Calculated properties

Formula  Symmetry  Case  Theory  Result
ordered CdTe$_{0.25}$Se$_{0.25}$S$_{0.5}$  Cm  -  revPBE  effective mass of electrons 0.09 mₑ
ordered Ge$_{0.5}$Si$_{0.5}$O$_{2}$  P2$_{1}$  +1.5% isotropic strain within the (001) plane  DFT-PBE  total energy per atom referenced to zero strain 0.638 meV per atom; avg. in-plane stress (+ = tension) 0.749 GPa